Simulation summary

| Compound | Space group | Theory | Result |
|---|---|---|---|
| IrFeCa2O6 double perovskite | - | r²SCAN+U | VB1–VB2 splitting in the spin channel of the VBM 0.01 eV |
| NaMoO5P | C2/c, #15 | r²SCAN+U | VB1–VB2 splitting in the spin channel of the VBM 0.00 eV |
| Ta2Ni4O9 | P-3c1, #165 | r²SCAN+U | VB1–VB2 splitting in the spin channel of the VBM 0.00 eV |
| TcLa7Br12 | R-3, #148 | r²SCAN+rVV10 | VB1–VB2 splitting in the spin channel of the VBM 0.05 eV |
| Tl2VBr5 | Cmcm | r²SCAN+U+rVV10 | VB1–VB2 splitting in the spin channel of the VBM 0.00 eV |
| double perovskite WFeLaNaO6 | - | r²SCAN+U | VB1–VB2 splitting in the spin channel of the VBM 0.00 eV |
| KV(SO4)2 | C2/m | r²SCAN+U | VB1–VB2 splitting in the spin channel of the VBM 0.34 eV |
| RuBiCaO6 | P-31c, #163 | DFT-r2SCAN | VB1–VB2 splitting in the spin channel of the VBM 0.00 eV |
| Fe2Na2Cl7 | P2_1, #4 | r²SCAN+U+rVV10 | VB1–VB2 splitting in the spin channel of the VBM 0.00 eV; energy offset to the valence-band maximum of the other spin channel 0.86 eV |
| CmSCl | P2_1/c, #14 | r²SCAN+rVV10 | VB1–VB2 splitting in the spin channel of the VBM 0.06 eV |
| FeTlCs2F6 | Fm-3m, #225 | r²SCAN+U | VB1–VB2 splitting in the spin channel of the VBM 0.45 eV |
| K2EuSiSe5 | P21/c | r²SCAN+rVV10 | VB1–VB2 splitting in the spin channel of the VBM 0.00 eV; energy offset to the valence-band maximum of the other spin channel 1.97 eV |
| TiMn3Ba4O12 | R-3m, #166 | r²SCAN+U | VB1–VB2 splitting in the spin channel of the VBM 0.00 eV |
| Gd2(CN2)NBr | Cmmm | DFT-r2SCAN | VB1–VB2 splitting in the spin channel of the VBM 0.41 eV |
| Ag(OH)F | P212121 | DFT-r2SCAN | VB1–VB2 splitting in the spin channel of the VBM 0.45 eV |
| Co2Na9O7 | Pca2_1, #29 | r²SCAN+U | VB1–VB2 splitting in the spin channel of the VBM 0.00 eV |